Simulation summary

Calculations on NbAlPb2O6 (P4/mmm, tetragonal) with PBEsol yield a calculated energy band gap of 0.81 eV. Calculations on ordered InGa0.5Al0.5S3 (P-6m2, hexagonal) with PW91 yield a calculated direct band gap of 0.410 eV.